Computed values

- Cd₂ZnSe₃ in Cmc2₁, (110)-oriented surface, t_film = 4.1 Å: PBEsol+D3 (remark: doubtful: it includes the strain energy of another functional's geometry) surface energy 0.50 J m-2
- Y₆Al₂N in Fm3̄m, (111)-oriented surface, t_film = 11.0 Å: r²SCAN+SOC (remark: doubtful: it includes the strain energy of another functional's geometry) surface energy 1.10 J m-2
- Sc₂S₃ (discandium trisulfide) in C2/c, (010)-oriented surface, t_film = 10.8 Å: WC (remark: doubtful: it includes the strain energy of another functional's geometry) surface energy 0.51 J m-2
- In2SnO5 in Cmcm, (001) surface, 15.7 Å film: DFT (LDA) (remark: doubtful: it includes the strain energy of another functional's geometry) surface energy 1.29 J m-2
- Mg3Y4Bi in R-3m, (10-10) surface, 7.7 Å film: PET-MAD-S 1.6 (machine-learned potential) surface energy 1.04 J m-2
- EuIr2Si2 in I4/mmm, (100) surface, 4.1 Å film: DFT-PBEsol surface energy 2.05 J m-2
- CaNi₂O₅ in Pmmn, (100)-oriented surface, t_film = 5.4 Å: DFT-r2SCAN surface energy 0.84 J m-2
- W5Mo3 in R32, (10-10) surface, 8.2 Å film: DFT-PBEsol surface energy 3.68 J m-2
- La₃NiSn in P6₃/mmc, (101̄0)-oriented surface, t_film = 6.4 Å: MACE-MPA-0 (machine-learned potential) surface energy 0.46 J m-2
- Y₃Co₂Ni in P4/mmm, (110)-oriented surface, t_film = 7.0 Å: DFT-r2SCAN surface energy 1.44 J m-2
- In₄GaP₄As in Imm2, (010)-oriented surface, t_film = 4.1 Å: DFT-PBEsol surface energy 0.56 J m-2
- HfTiBi in Pnma, (100)-oriented surface, t_film = 10.9 Å: DFT-r2SCAN surface energy 1.73 J m-2